Calculations on ReIr (Pmma) with PBE yield a calculated energy gap of 0.0 eV.
Calculations on TiIr2 (Pnma) with PBE yield a calculated density of 16.16 g/cm^3, an energy relative to the most stable decomposition products of 57 meV per atom, an E$_{coh}$ of 7.37 eV per atom and a Fermi-level density of states of 0.44 per eV per atom.